Computed values

We ran DFT-HSE06 on the arsenic vacancy (V_As) close to the interface of gallium-terminated GaAs(001) with HfO$_{2}$ (4.7 Å deep in GaAs, measured from interface 1 (upper cation-terminated (001) face of GaAs against HfO$_{2}$), 4 Ga neighbours) (remark: one site in one model) and found that its total spin magnetic moment (q = 0) is 1 Bohr magnetons, its minimum gallium–gallium separation across the vacancy in the 0 charge state is 2.82 Å and its Hirshfeld spin on the main spin-bearing atom, Ga, q = 0 is 0.35 Bohr magnetons. When an unsupported (110) slab of rutile GeO$_{2}$ (space group P42/mnm) containing 8 cation layers (adsorbate-free) is calculated with r2SCAN on r2SCAN+rVV10 geometries (remark: not checked against measurements), the surface energy per unit area (mean of both faces) is 1.19 J/m^2, the ΔE vs. bulk rutile (P42/mnm) is 166.3 meV per cation and the absolute vacuum-level difference between the two surfaces is 0.00 eV. When the reaction NH2* → NH* + H* (ligand's decomposition on a metal; following NH3 → NH2* + H) on bare Al(111) (1.10 nm² cell) is calculated with r2SCAN+rVV10, the ZPE contribution to the activation energy is -0.23 eV and the zero-point energy correction to the reaction energy is -0.16 eV. When the dissociation of adsorbed HCOOH into COOH* and H* on Rh(111) bearing 1.3 hexafluoroacetylacetonate per nm² (1.57 nm² cell, hfac: hexafluoroacetylacetonate) is calculated with r2SCAN+rVV10//rev-vdW-DF2 (remark: not checked against measurements; the slab's lower magnetic state isn't used), the Δ$_{r}$E for separately adsorbed species is -0.74 eV.